Relaxed structures from a DFT study of the reaction N-H* + TaCl5 → N-TaCl4* + HCl (first ligand exchange) on β-Si3N4(0001) with 6.0 NH2 and 6.0 NH per nm²

They can include metastable forms and reference structures, such as a clean host or a free molecule. Learned potentials proposed many of the starting structures, and made any amorphous part.

A slab (Cl5H45N69Si45Ta), relaxed in r2SCAN+rVV10 with the first 60 atoms held:
165
Lattice="13.1581 0 0 -6.5791 11.3953 0 0 0 25" pbc="T T F"
H 10.907 0.976 6
H 6.859 1.361 6
H 1.971 1.461 6
H 4.328 4.775 6
H 0.28 5.159 6
H 8.55 5.26 6
H -2.251 8.573 6
H 6.859 8.958 6
H 1.971 9.058 6
H 4.546 1.866 6.36
H -0.657 2.727 6.36
H 9.269 3.005 6.359
H -2.033 5.664 6.36
H 5.922 6.525 6.36
H 2.689 6.803 6.359
H 4.546 9.463 6.36
H -0.657 10.323 6.36
H -3.89 10.602 6.359
N 8.772 0 7.197
Si 10.487 0.212 7.197
Si 7.731 1.379 7.197
Si 1.52 2.207 7.197
N -0.203 2.392 7.197
N 4.609 2.426 7.197
N 8.752 2.779 7.197
N 2.193 3.798 7.197
Si 3.908 4.011 7.197
Si 1.152 5.177 7.197
Si 8.099 6.006 7.197
N -1.97 6.225 7.197
N 6.376 6.191 7.197
N 2.173 6.577 7.197
N -4.386 7.597 7.197
Si -2.672 7.809 7.197
Si 7.731 8.975 7.197
Si 1.52 9.804 7.197
N -0.203 9.989 7.197
N 4.609 10.023 7.197
N -4.406 10.375 7.197
N 4.386 0 8.649
N 10.985 1.02 8.649
N 1.97 1.372 8.649
N 6.783 1.406 8.649
Si 5.059 1.591 8.649
Si -1.152 2.42 8.649
Si 9.251 3.586 8.649
N -2.193 3.799 8.649
N 4.406 4.818 8.649
N 0.203 5.205 8.649
N 8.549 5.171 8.649
Si -1.52 5.389 8.649
Si 5.427 6.218 8.649
Si 2.672 7.384 8.649
N 4.386 7.597 8.649
N -2.173 8.617 8.649
N 1.97 8.969 8.649
N 6.782 9.003 8.649
Si 5.059 9.188 8.649
Si -1.152 10.017 8.649
Si -3.908 11.183 8.649
Si 10.49 0.206 10.102
Si 7.739 1.391 10.101
Si 1.506 2.208 10.101
N -0.219 2.391 10.094
N 4.617 2.411 10.094
N 8.761 2.791 10.094
N 2.19 3.8 10.125
Si 3.911 3.996 10.099
Si 1.156 5.188 10.102
Si 8.087 6.006 10.101
N -1.963 6.212 10.093
N 6.361 6.19 10.093
N 2.176 6.595 10.096
N -4.385 7.597 10.124
Si -2.664 7.797 10.099
Si 7.739 8.986 10.101
Si 1.508 9.805 10.103
N -0.217 9.983 10.102
N 4.608 10.008 10.101
N -4.397 10.389 10.094
N 2.191 11.394 10.127
Si 5.413 6.199 11.55
N 10.972 1.016 11.551
N 1.962 1.38 11.552
N 6.799 1.419 11.553
Si 5.079 1.586 11.556
Si -1.165 2.41 11.555
Si 9.247 3.601 11.556
N -2.193 3.802 11.648
N 4.401 4.802 11.55
N 0.213 5.225 11.553
N 8.527 5.171 11.552
Si -1.507 5.389 11.557
Si 2.668 7.395 11.556
N 4.384 7.59 11.648
N -2.167 8.598 11.552
N 1.959 8.978 11.573
N 6.794 9.005 11.555
Si 5.075 9.178 11.555
Si -1.157 9.997 11.57
Si -3.905 11.203 11.552
N -2.182 11.391 11.656
N -0.152 2.417 12.93
N 4.561 2.456 12.93
N 8.749 2.735 12.942
N 6.417 6.204 12.932
N -2.018 6.258 12.936
N 4.567 10.055 12.934
N -4.411 10.333 12.929
Si 10.493 0.24 13.03
Si 7.716 1.378 13.026
Si 1.543 2.21 13.018
Si 3.896 4.024 13.017
Si 1.129 5.155 13.023
Si 8.111 5.995 13.017
N 2.172 6.527 12.955
Si -2.698 7.823 13.01
Si 7.741 8.962 13.007
Si 1.542 9.849 13.013
N -0.151 9.994 12.974
N 8.759 7.583 13.15
N 8.782 0.016 13.172
N 2.191 3.806 13.173
H 4.154 1.825 13.62
H 9.496 2.702 13.635
H -0.494 3.085 13.621
H -2.417 5.624 13.627
H 2.962 6.399 13.593
H -3.655 10.274 13.613
H -0.49 10.692 13.641
H 6.018 6.793 13.655
H 4.923 9.631 13.784
H 1.727 7.953 14.272
H 3.078 8.808 14.301
N 10.95 1.108 14.433
N 6.694 1.283 14.4
N 2.116 1.393 14.424
N 4.334 4.933 14.415
N 0.116 5.073 14.414
N 8.668 5.186 14.432
N -2.321 8.765 14.393
N 6.788 8.975 14.449
H 6.021 2.018 14.549
N 2.073 8.905 14.478
H 1.84 0.436 14.58
H 11.922 1.344 14.565
H 8.362 4.242 14.61
H 5.312 5.073 14.618
H -0.531 5.835 14.561
H -1.355 8.989 14.572
H 6.531 9.87 14.842
H 7.11 8.375 15.195
H -2.779 8.481 15.248
H 10.502 0.822 15.293
H 7.136 0.989 15.26
H 2.098 1.933 15.277
H 3.807 4.742 15.254
H 0.619 4.878 15.269
H 8.702 5.736 15.277
Cl 4.441 9.115 16.518
Cl 2.227 6.668 16.636
Cl -0.197 8.964 16.701
Cl 2.084 11.349 16.73
Ta 2.116 9.007 16.784
Cl 2.214 8.948 19.074

A slab (Cl5H45N69Si45Ta), relaxed in r2SCAN+rVV10 with the first 60 atoms held:
165
Lattice="13.1581 0 0 -6.5791 11.3953 0 0 0 25" pbc="T T F"
H 10.907 0.976 6
H 6.859 1.361 6
H 1.971 1.461 6
H 4.328 4.775 6
H 0.28 5.159 6
H 8.55 5.26 6
H -2.251 8.573 6
H 6.859 8.958 6
H 1.971 9.058 6
H 4.546 1.866 6.36
H -0.657 2.727 6.36
H 9.269 3.005 6.359
H -2.033 5.664 6.36
H 5.922 6.525 6.36
H 2.689 6.803 6.359
H 4.546 9.463 6.36
H -0.657 10.323 6.36
H -3.89 10.602 6.359
N 8.772 0 7.197
Si 10.487 0.212 7.197
Si 7.731 1.379 7.197
Si 1.52 2.207 7.197
N -0.203 2.392 7.197
N 4.609 2.426 7.197
N 8.752 2.779 7.197
N 2.193 3.798 7.197
Si 3.908 4.011 7.197
Si 1.152 5.177 7.197
Si 8.099 6.006 7.197
N -1.97 6.225 7.197
N 6.376 6.191 7.197
N 2.173 6.577 7.197
N -4.386 7.597 7.197
Si -2.672 7.809 7.197
Si 7.731 8.975 7.197
Si 1.52 9.804 7.197
N -0.203 9.989 7.197
N 4.609 10.023 7.197
N -4.406 10.375 7.197
N 4.386 0 8.649
N 10.985 1.02 8.649
N 1.97 1.372 8.649
N 6.783 1.406 8.649
Si 5.059 1.591 8.649
Si -1.152 2.42 8.649
Si 9.251 3.586 8.649
N -2.193 3.799 8.649
N 4.406 4.818 8.649
N 0.203 5.205 8.649
N 8.549 5.171 8.649
Si -1.52 5.389 8.649
Si 5.427 6.218 8.649
Si 2.672 7.384 8.649
N 4.386 7.597 8.649
N -2.173 8.617 8.649
N 1.97 8.969 8.649
N 6.782 9.003 8.649
Si 5.059 9.188 8.649
Si -1.152 10.017 8.649
Si -3.908 11.183 8.649
Si 10.49 0.206 10.101
Si 7.74 1.391 10.098
Si 1.505 2.207 10.102
N -0.219 2.391 10.093
N 4.615 2.409 10.09
N 8.762 2.792 10.091
N 2.191 3.799 10.125
Si 3.912 3.995 10.097
Si 1.157 5.188 10.102
Si 8.087 6.008 10.1
N -1.96 6.214 10.095
N 6.362 6.193 10.093
N 2.178 6.595 10.098
N -4.385 7.598 10.127
Si -2.664 7.798 10.102
Si 7.737 8.986 10.104
Si 1.507 9.803 10.105
N -0.218 9.98 10.104
N 4.608 10.008 10.102
N -4.4 10.388 10.094
N 2.192 11.392 10.129
N 10.969 1.019 11.549
N 6.797 1.416 11.546
Si 5.077 1.575 11.545
N 4.408 4.799 11.546
Si 5.415 6.201 11.55
N 1.957 1.375 11.551
Si -1.164 2.412 11.555
Si 9.253 3.606 11.55
N -2.188 3.807 11.646
N 0.218 5.229 11.557
N 8.531 5.176 11.551
Si -1.502 5.395 11.561
Si 2.67 7.396 11.558
N -2.169 8.595 11.559
N 1.952 8.976 11.579
N 6.793 9.006 11.56
Si 5.075 9.184 11.56
Si -1.162 9.994 11.569
Si -3.912 11.198 11.555
N -2.189 11.383 11.648
N 4.386 7.593 11.651
N -0.15 2.419 12.929
N 4.552 2.437 12.912
N 8.76 2.733 12.926
N 6.421 6.209 12.93
N -2.013 6.262 12.945
N 4.566 10.069 12.936
N -4.419 10.332 12.938
Si 10.481 0.251 13.028
Si 7.716 1.389 13.016
Si 1.544 2.206 13.018
Si 3.905 4.006 13.003
Si 1.141 5.146 13.021
Si 8.116 5.999 13.019
N 2.187 6.517 12.956
Si -2.693 7.829 13.025
Si 7.73 8.961 13.02
Si 1.528 9.848 13.021
N -0.162 10.002 12.975
N 8.771 0.016 13.189
N 2.201 3.798 13.165
N 8.76 7.589 13.167
H 4.158 1.809 13.612
H 9.507 2.693 13.62
H -0.486 3.093 13.617
H -2.414 5.626 13.633
H 2.983 6.383 13.586
H -3.661 10.278 13.621
H -0.509 10.69 13.647
H 6.021 6.795 13.656
H 4.884 9.627 13.791
H 1.754 7.911 14.197
N 10.919 1.16 14.415
N 2.112 1.392 14.427
N 6.695 1.359 14.387
N 4.372 4.882 14.402
N 0.138 5.055 14.416
N 8.671 5.18 14.428
N -2.315 8.771 14.416
H 3.051 8.84 14.358
H 6.032 2.111 14.498
N 2.032 8.872 14.471
N 6.753 8.959 14.46
H 1.829 0.438 14.589
H 11.892 1.391 14.553
H 8.372 4.231 14.595
H 5.351 5.039 14.583
H -0.52 5.808 14.555
H -1.348 8.962 14.626
H 6.49 9.855 14.849
H 3.869 4.665 15.25
H 7.114 8.383 15.209
H 10.482 0.859 15.275
H 7.136 1.108 15.258
H 2.099 1.937 15.277
H 0.65 4.889 15.274
H 8.702 5.72 15.28
H -2.798 8.482 15.256
Cl 3.14 6.853 16.542
Cl -0.046 7.642 16.535
Cl 3.95 10.045 16.604
Ta 1.933 8.846 16.77
Cl 0.704 10.815 16.826
Cl 2.008 8.717 19.059

A slab (Cl5H45N69Si45Ta), relaxed in r2SCAN+rVV10 with the first 60 atoms held:
165
Lattice="13.1581 0 0 -6.5791 11.3953 0 0 0 25" pbc="T T F"
H 10.907 0.976 6
H 6.859 1.361 6
H 1.971 1.461 6
H 4.328 4.775 6
H 0.28 5.159 6
H 8.55 5.26 6
H -2.251 8.573 6
H 6.859 8.958 6
H 1.971 9.058 6
H 4.546 1.866 6.36
H -0.657 2.727 6.36
H 9.268 3.005 6.359
H -2.033 5.664 6.36
H 5.922 6.525 6.36
H 2.69 6.803 6.359
H 4.546 9.463 6.36
H -0.657 10.323 6.36
H -3.89 10.602 6.359
N 8.772 0 7.197
Si 10.487 0.212 7.197
Si 7.731 1.378 7.197
Si 1.52 2.207 7.197
N -0.203 2.392 7.197
N 4.609 2.426 7.197
N 8.752 2.779 7.197
N 2.193 3.798 7.197
Si 3.908 4.011 7.197
Si 1.152 5.177 7.197
Si 8.099 6.006 7.197
N -1.97 6.225 7.197
N 6.376 6.19 7.197
N 2.173 6.577 7.197
N -4.386 7.597 7.197
Si -2.672 7.809 7.197
Si 7.731 8.975 7.197
Si 1.52 9.804 7.197
N -0.203 9.989 7.197
N 4.609 10.023 7.197
N -4.406 10.375 7.197
N 4.386 0 8.649
N 10.985 1.02 8.649
N 1.97 1.372 8.649
N 6.782 1.406 8.649
Si 5.059 1.591 8.649
Si -1.152 2.42 8.649
Si 9.251 3.586 8.649
N -2.193 3.798 8.649
N 4.406 4.818 8.649
N 0.203 5.205 8.649
N 8.549 5.171 8.649
Si -1.52 5.39 8.649
Si 5.427 6.218 8.649
Si 2.672 7.384 8.649
N 4.386 7.597 8.649
N -2.173 8.617 8.649
N 1.97 8.969 8.649
N 6.782 9.003 8.649
Si 5.059 9.188 8.649
Si -1.152 10.017 8.649
Si -3.908 11.183 8.649
Si 10.49 0.206 10.102
Si 7.738 1.392 10.101
Si 1.505 2.208 10.101
N -0.219 2.391 10.094
N 4.617 2.411 10.094
N 8.761 2.791 10.094
N 2.19 3.8 10.125
Si 3.911 3.996 10.1
Si 1.156 5.188 10.102
Si 8.086 6.007 10.101
N -1.964 6.212 10.093
N 6.36 6.19 10.094
N 2.176 6.595 10.097
N -4.385 7.597 10.125
Si -2.664 7.798 10.1
Si 7.739 8.986 10.101
Si 1.508 9.805 10.103
N -0.217 9.983 10.103
N 4.607 10.008 10.101
N -4.397 10.389 10.094
N 2.191 11.394 10.127
N 10.973 1.016 11.551
N 1.961 1.38 11.552
N 6.799 1.42 11.554
Si 5.079 1.587 11.557
Si -1.164 2.41 11.555
Si 9.247 3.601 11.557
N -2.193 3.802 11.648
N 4.401 4.802 11.551
N 0.213 5.226 11.553
N 8.526 5.171 11.552
Si -1.507 5.389 11.557
Si 5.413 6.199 11.551
Si 2.667 7.395 11.558
N 4.384 7.59 11.649
N -2.167 8.598 11.553
N 1.959 8.978 11.573
N 6.794 9.005 11.555
Si 5.075 9.179 11.556
Si -1.157 9.997 11.57
Si -3.905 11.203 11.552
N -2.182 11.391 11.656
N -0.152 2.417 12.929
N 4.56 2.456 12.93
N 8.75 2.735 12.943
N 6.416 6.203 12.933
N -2.019 6.257 12.937
N 4.567 10.056 12.934
N -4.41 10.332 12.929
Si 10.493 0.241 13.029
Si 7.716 1.379 13.026
Si 1.542 2.211 13.018
Si 3.896 4.024 13.017
Si 1.128 5.155 13.023
Si 8.11 5.995 13.018
N 2.17 6.528 12.956
Si -2.698 7.822 13.01
Si 7.741 8.962 13.008
Si 1.542 9.851 13.013
N -0.151 9.995 12.974
N 8.782 0.018 13.172
N 2.191 3.806 13.173
N 8.758 7.583 13.151
H 4.153 1.825 13.62
H 9.497 2.701 13.635
H -0.493 3.088 13.619
H -2.423 5.622 13.624
H 2.958 6.402 13.596
H -3.654 10.273 13.613
H -0.491 10.692 13.641
H 6.019 6.796 13.655
H 4.912 9.628 13.786
H 1.714 7.96 14.283
H 3.072 8.801 14.307
N 10.953 1.11 14.431
N 6.694 1.283 14.4
N 2.115 1.393 14.424
N 4.331 4.933 14.416
N 0.114 5.068 14.412
N 8.668 5.185 14.432
N -2.318 8.762 14.395
N 6.786 8.973 14.449
H 6.018 2.017 14.546
N 2.067 8.91 14.481
H 1.84 0.435 14.577
H 11.924 1.348 14.559
H 8.363 4.24 14.608
H 5.309 5.074 14.618
H -0.54 5.825 14.555
H -1.353 8.987 14.572
H 6.521 9.868 14.837
H 7.116 8.381 15.198
H -2.777 8.479 15.249
H 10.506 0.827 15.293
H 7.134 0.992 15.262
H 2.093 1.931 15.278
H 3.807 4.732 15.255
H 0.615 4.877 15.269
H 8.696 5.734 15.279
Cl 4.437 9.116 16.519
Cl 2.191 6.689 16.649
Cl -0.204 9.035 16.707
Cl 2.108 11.372 16.728
Ta 2.11 9.029 16.788
Cl 2.213 8.972 19.078

A slab (Cl5H45N69Si45Ta), relaxed in r2SCAN+rVV10 with the first 60 atoms held:
165
Lattice="13.1581 0 0 -6.5791 11.3953 0 0 0 25" pbc="T T F"
H 10.907 0.976 6
H 6.859 1.361 6
H 1.971 1.461 6
H 4.328 4.775 6
H 0.28 5.159 6
H 8.55 5.26 6
H -2.251 8.573 6
H 6.859 8.958 6
H 1.971 9.058 6
H 4.546 1.866 6.36
H -0.657 2.727 6.36
H 9.269 3.005 6.359
H -2.033 5.664 6.36
H 5.922 6.525 6.36
H 2.689 6.803 6.359
H 4.546 9.463 6.36
H -0.657 10.323 6.36
H -3.89 10.602 6.359
N 8.772 0 7.197
Si 10.487 0.212 7.197
Si 7.731 1.379 7.197
Si 1.52 2.207 7.197
N -0.203 2.392 7.197
N 4.609 2.426 7.197
N 8.752 2.779 7.197
N 2.193 3.798 7.197
Si 3.908 4.011 7.197
Si 1.152 5.177 7.197
Si 8.099 6.006 7.197
N -1.97 6.225 7.197
N 6.376 6.191 7.197
N 2.173 6.577 7.197
N -4.386 7.597 7.197
Si -2.672 7.809 7.197
Si 7.731 8.975 7.197
Si 1.52 9.804 7.197
N -0.203 9.989 7.197
N 4.609 10.023 7.197
N -4.406 10.375 7.197
N 4.386 0 8.649
N 10.985 1.02 8.649
N 1.97 1.372 8.649
N 6.783 1.406 8.649
Si 5.059 1.591 8.649
Si -1.152 2.42 8.649
Si 9.251 3.586 8.649
N -2.193 3.799 8.649
N 4.406 4.818 8.649
N 0.203 5.205 8.649
N 8.549 5.171 8.649
Si -1.52 5.389 8.649
Si 5.427 6.218 8.649
Si 2.672 7.384 8.649
N 4.386 7.597 8.649
N -2.173 8.617 8.649
N 1.97 8.969 8.649
N 6.782 9.003 8.649
Si 5.059 9.188 8.649
Si -1.152 10.017 8.649
Si -3.908 11.183 8.649
Si 10.49 0.206 10.102
Si 7.739 1.391 10.101
Si 1.506 2.208 10.101
N -0.219 2.391 10.094
N 4.617 2.411 10.094
N 8.761 2.791 10.094
N 2.19 3.8 10.125
Si 3.911 3.996 10.099
Si 1.156 5.188 10.102
Si 8.087 6.006 10.101
N -1.963 6.212 10.093
N 6.361 6.19 10.094
N 2.176 6.595 10.096
N -4.385 7.597 10.125
Si -2.664 7.797 10.099
Si 7.739 8.986 10.101
Si 1.508 9.805 10.103
N -0.217 9.983 10.102
N 4.608 10.008 10.101
N -4.397 10.389 10.094
N 2.191 11.394 10.127
N 10.972 1.016 11.551
N 1.962 1.38 11.552
N 6.799 1.419 11.553
Si 5.079 1.586 11.556
Si -1.165 2.41 11.555
Si 9.247 3.601 11.557
N -2.193 3.802 11.648
N 4.401 4.802 11.55
N 0.213 5.225 11.553
N 8.527 5.171 11.552
Si -1.507 5.389 11.557
Si 5.413 6.199 11.55
Si 2.668 7.395 11.556
N 4.384 7.59 11.648
N -2.167 8.598 11.552
N 1.959 8.978 11.573
N 6.794 9.005 11.555
Si 5.075 9.178 11.555
Si -1.157 9.997 11.57
Si -3.905 11.203 11.552
N -2.182 11.391 11.656
N -0.152 2.417 12.93
N 4.561 2.456 12.93
N 8.749 2.735 12.942
N 6.417 6.203 12.932
N -2.018 6.258 12.936
N 4.567 10.055 12.934
N -4.411 10.333 12.929
Si 10.493 0.24 13.03
Si 7.716 1.378 13.026
Si 1.543 2.21 13.018
Si 3.896 4.024 13.017
Si 1.129 5.155 13.023
Si 8.111 5.995 13.017
N 2.171 6.527 12.955
Si -2.698 7.823 13.01
Si 7.741 8.962 13.007
Si 1.542 9.85 13.013
N -0.151 9.994 12.974
N 8.759 7.583 13.15
N 8.782 0.016 13.172
N 2.191 3.806 13.173
H 4.154 1.825 13.62
H 9.496 2.702 13.635
H -0.494 3.085 13.621
H -2.417 5.624 13.627
H 2.961 6.4 13.593
H -3.655 10.274 13.613
H -0.49 10.691 13.641
H 6.017 6.792 13.656
H 4.92 9.63 13.784
H 1.724 7.954 14.275
H 3.077 8.805 14.302
N 10.95 1.108 14.433
N 6.694 1.283 14.4
N 2.116 1.393 14.424
N 4.334 4.933 14.415
N 0.116 5.073 14.414
N 8.668 5.186 14.432
N -2.32 8.765 14.393
N 6.788 8.975 14.449
H 6.021 2.018 14.549
N 2.072 8.905 14.479
H 1.84 0.436 14.58
H 11.922 1.344 14.565
H 8.362 4.242 14.611
H 5.312 5.072 14.619
H -0.532 5.834 14.56
H -1.355 8.988 14.573
H 6.529 9.87 14.841
H 7.111 8.377 15.196
H -2.779 8.481 15.248
H 10.502 0.823 15.293
H 7.136 0.989 15.26
H 2.099 1.933 15.277
H 3.806 4.743 15.254
H 0.619 4.878 15.269
H 8.702 5.736 15.277
Cl 4.44 9.115 16.518
Cl 2.223 6.67 16.638
Cl -0.198 8.972 16.702
Cl 2.085 11.351 16.73
Ta 2.116 9.009 16.785
Cl 2.214 8.95 19.075

A slab (Cl5H45N69Si45Ta), relaxed in r2SCAN+rVV10 with the first 60 atoms held:
165
Lattice="13.1581 0 0 -6.5791 11.3953 0 0 0 25" pbc="T T F"
H 10.907 0.976 6
H 6.859 1.361 6
H 1.971 1.461 6
H 4.328 4.775 6
H 0.28 5.159 6
H 8.55 5.26 6
H -2.251 8.573 6
H 6.859 8.958 6
H 1.971 9.058 6
H 4.546 1.866 6.36
H -0.657 2.727 6.36
H 9.269 3.005 6.359
H -2.033 5.664 6.36
H 5.922 6.525 6.36
H 2.689 6.803 6.359
H 4.546 9.463 6.36
H -0.657 10.323 6.36
H -3.89 10.602 6.359
N 8.772 0 7.197
Si 10.487 0.212 7.197
Si 7.731 1.379 7.197
Si 1.52 2.207 7.197
N -0.203 2.392 7.197
N 4.609 2.426 7.197
N 8.752 2.779 7.197
N 2.193 3.798 7.197
Si 3.908 4.011 7.197
Si 1.152 5.177 7.197
Si 8.099 6.006 7.197
N -1.97 6.225 7.197
N 6.376 6.191 7.197
N 2.173 6.577 7.197
N -4.386 7.597 7.197
Si -2.672 7.809 7.197
Si 7.731 8.975 7.197
Si 1.52 9.804 7.197
N -0.203 9.989 7.197
N 4.609 10.023 7.197
N -4.406 10.375 7.197
N 4.386 0 8.649
N 10.985 1.02 8.649
N 1.97 1.372 8.649
N 6.783 1.406 8.649
Si 5.059 1.591 8.649
Si -1.152 2.42 8.649
Si 9.251 3.586 8.649
N -2.193 3.799 8.649
N 4.406 4.818 8.649
N 0.203 5.205 8.649
N 8.549 5.171 8.649
Si -1.52 5.389 8.649
Si 5.427 6.218 8.649
Si 2.672 7.384 8.649
N 4.386 7.597 8.649
N -2.173 8.617 8.649
N 1.97 8.969 8.649
N 6.782 9.003 8.649
Si 5.059 9.188 8.649
Si -1.152 10.017 8.649
Si -3.908 11.183 8.649
Si 10.49 0.206 10.101
Si 7.74 1.391 10.098
Si 1.505 2.207 10.102
N -0.219 2.391 10.093
N 4.615 2.409 10.09
N 8.762 2.792 10.092
N 2.191 3.799 10.126
Si 3.912 3.995 10.097
Si 1.157 5.188 10.102
Si 8.087 6.008 10.1
N -1.96 6.214 10.095
N 6.362 6.193 10.093
N 2.178 6.595 10.098
N -4.385 7.598 10.127
Si -2.664 7.798 10.102
Si 7.737 8.986 10.104
Si 1.507 9.803 10.105
N -0.218 9.98 10.103
N 4.608 10.008 10.102
N -4.4 10.388 10.094
N 2.192 11.392 10.13
N 10.969 1.019 11.549
N 6.797 1.416 11.546
Si 5.077 1.575 11.545
N 4.408 4.799 11.546
Si 5.415 6.201 11.55
N 1.957 1.375 11.551
Si -1.164 2.412 11.555
Si 9.253 3.606 11.55
N -2.188 3.807 11.646
N 0.218 5.229 11.557
N 8.531 5.176 11.551
Si -1.503 5.395 11.561
Si 2.67 7.396 11.558
N -2.169 8.595 11.559
N 1.952 8.976 11.579
N 6.793 9.006 11.56
Si 5.075 9.184 11.56
Si -1.162 9.994 11.569
Si -3.912 11.198 11.555
N -2.189 11.383 11.648
N 4.386 7.593 11.651
N -0.151 2.419 12.929
N 4.551 2.436 12.912
N 8.76 2.733 12.927
N 6.421 6.209 12.93
N -2.013 6.262 12.945
N 4.566 10.069 12.936
N -4.419 10.332 12.938
Si 10.481 0.251 13.029
Si 7.716 1.388 13.016
Si 1.543 2.206 13.018
Si 3.905 4.006 13.003
Si 1.141 5.147 13.022
Si 8.116 5.999 13.019
N 2.188 6.517 12.956
Si -2.693 7.829 13.025
Si 7.73 8.961 13.02
Si 1.529 9.848 13.02
N -0.162 10.002 12.976
N 8.771 0.016 13.189
N 2.2 3.798 13.166
N 8.76 7.589 13.167
H 4.157 1.809 13.611
H 9.507 2.693 13.62
H -0.486 3.093 13.618
H -2.415 5.626 13.633
H 2.984 6.383 13.586
H -3.661 10.278 13.621
H -0.508 10.69 13.647
H 6.021 6.794 13.656
H 4.886 9.627 13.791
H 1.754 7.911 14.198
N 10.92 1.159 14.416
N 2.112 1.392 14.427
N 6.694 1.358 14.386
N 4.372 4.882 14.402
N 0.138 5.056 14.417
N 8.671 5.18 14.428
N -2.316 8.771 14.416
H 3.052 8.839 14.356
H 6.031 2.11 14.497
N 2.034 8.873 14.471
N 6.753 8.959 14.46
H 1.829 0.438 14.589
H 11.892 1.391 14.554
H 8.372 4.231 14.595
H 5.352 5.038 14.582
H -0.52 5.809 14.556
H -1.348 8.963 14.624
H 6.491 9.855 14.849
H 3.871 4.663 15.25
H 7.113 8.381 15.208
H 10.482 0.858 15.276
H 7.135 1.107 15.257
H 2.098 1.937 15.277
H 0.65 4.891 15.274
H 8.703 5.72 15.28
H -2.798 8.482 15.256
Cl 3.134 6.847 16.541
Cl -0.046 7.653 16.536
Cl 3.961 10.036 16.6
Ta 1.939 8.846 16.77
Cl 0.721 10.823 16.83
Cl 2.017 8.714 19.059

A slab (Cl5H45N69Si45Ta), relaxed in r2SCAN+rVV10 with the first 60 atoms held:
165
Lattice="13.1581 0 0 -6.5791 11.3953 0 0 0 25" pbc="T T F"
H 10.907 0.976 6
H 6.859 1.361 6
H 1.971 1.461 6
H 4.328 4.775 6
H 0.28 5.159 6
H 8.55 5.26 6
H -2.251 8.573 6
H 6.859 8.958 6
H 1.971 9.058 6
H 4.546 1.866 6.36
H -0.657 2.727 6.36
H 9.268 3.005 6.359
H -2.033 5.664 6.36
H 5.922 6.525 6.36
H 2.69 6.803 6.359
H 4.546 9.463 6.36
H -0.657 10.323 6.36
H -3.89 10.602 6.359
N 8.772 0 7.197
Si 10.487 0.212 7.197
Si 7.731 1.378 7.197
Si 1.52 2.207 7.197
N -0.203 2.392 7.197
N 4.609 2.426 7.197
N 8.752 2.779 7.197
N 2.193 3.798 7.197
Si 3.908 4.011 7.197
Si 1.152 5.177 7.197
Si 8.099 6.006 7.197
N -1.97 6.225 7.197
N 6.376 6.19 7.197
N 2.173 6.577 7.197
N -4.386 7.597 7.197
Si -2.672 7.809 7.197
Si 7.731 8.975 7.197
Si 1.52 9.804 7.197
N -0.203 9.989 7.197
N 4.609 10.023 7.197
N -4.406 10.375 7.197
N 4.386 0 8.649
N 10.985 1.02 8.649
N 1.97 1.372 8.649
N 6.782 1.406 8.649
Si 5.059 1.591 8.649
Si -1.152 2.42 8.649
Si 9.251 3.586 8.649
N -2.193 3.798 8.649
N 4.406 4.818 8.649
N 0.203 5.205 8.649
N 8.549 5.171 8.649
Si -1.52 5.39 8.649
Si 5.427 6.218 8.649
Si 2.672 7.384 8.649
N 4.386 7.597 8.649
N -2.173 8.617 8.649
N 1.97 8.969 8.649
N 6.782 9.003 8.649
Si 5.059 9.188 8.649
Si -1.152 10.017 8.649
Si -3.908 11.183 8.649
Si 10.49 0.206 10.102
Si 7.738 1.392 10.101
Si 1.506 2.208 10.101
N -0.219 2.391 10.094
N 4.617 2.411 10.094
N 8.761 2.791 10.094
N 2.191 3.8 10.126
Si 3.911 3.996 10.1
Si 1.156 5.188 10.102
Si 8.086 6.006 10.101
N -1.963 6.212 10.093
N 6.36 6.191 10.094
N 2.176 6.595 10.097
N -4.385 7.597 10.125
Si -2.665 7.798 10.1
Si 7.739 8.986 10.101
Si 1.508 9.805 10.103
N -0.217 9.983 10.103
N 4.607 10.008 10.101
N -4.397 10.389 10.094
N 2.191 11.394 10.128
N 10.973 1.016 11.551
N 1.961 1.38 11.552
N 6.799 1.42 11.554
Si 5.079 1.587 11.557
Si -1.164 2.41 11.555
Si 9.247 3.601 11.557
N -2.193 3.802 11.648
N 4.401 4.802 11.551
N 0.213 5.226 11.553
N 8.526 5.171 11.552
Si -1.507 5.389 11.557
Si 5.413 6.199 11.551
Si 2.667 7.395 11.558
N 4.384 7.59 11.649
N -2.167 8.598 11.553
N 1.958 8.978 11.573
N 6.794 9.005 11.555
Si 5.075 9.179 11.556
Si -1.157 9.997 11.57
Si -3.905 11.203 11.552
N -2.182 11.391 11.656
N -0.152 2.418 12.929
N 4.561 2.456 12.931
N 8.75 2.735 12.943
N 6.416 6.204 12.933
N -2.019 6.257 12.936
N 4.567 10.056 12.934
N -4.41 10.332 12.929
Si 10.493 0.241 13.029
Si 7.717 1.379 13.026
Si 1.543 2.211 13.018
Si 3.896 4.024 13.017
Si 1.128 5.155 13.023
Si 8.11 5.995 13.018
N 2.169 6.528 12.957
Si -2.698 7.822 13.01
Si 7.741 8.962 13.008
Si 1.542 9.851 13.013
N -0.151 9.995 12.974
N 8.782 0.018 13.171
N 2.191 3.806 13.173
N 8.758 7.583 13.151
H 4.153 1.826 13.621
H 9.497 2.701 13.635
H -0.492 3.088 13.619
H -2.424 5.622 13.624
H 2.959 6.401 13.596
H -3.654 10.273 13.614
H -0.491 10.692 13.641
H 6.019 6.797 13.655
H 4.914 9.628 13.786
H 1.717 7.959 14.281
H 3.073 8.805 14.307
N 10.954 1.11 14.431
N 6.695 1.283 14.401
N 2.115 1.393 14.424
N 4.331 4.934 14.416
N 0.113 5.067 14.412
N 8.668 5.186 14.432
N -2.318 8.761 14.395
N 6.786 8.973 14.45
H 6.019 2.017 14.548
N 2.068 8.91 14.481
H 1.84 0.435 14.577
H 11.925 1.348 14.557
H 8.364 4.24 14.608
H 5.309 5.075 14.619
H -0.541 5.824 14.555
H -1.353 8.986 14.573
H 6.522 9.868 14.839
H 7.117 8.381 15.197
H -2.777 8.478 15.249
H 10.508 0.827 15.293
H 7.135 0.991 15.262
H 2.093 1.931 15.278
H 3.806 4.734 15.255
H 0.614 4.876 15.269
H 8.696 5.735 15.279
Cl 4.436 9.103 16.52
Cl 2.179 6.688 16.649
Cl -0.204 9.044 16.707
Cl 2.115 11.372 16.727
Ta 2.11 9.029 16.788
Cl 2.21 8.973 19.077
